compound; symmetry; theory; volumetric mass density [g/cc]; E_compound − E_competing phases [meV/atom]; cohesive energy of the solid [eV atom⁻¹]
Ba2SrIn2O6; I4/mmm; DFT (r2SCAN); 6.26; -1; 4.97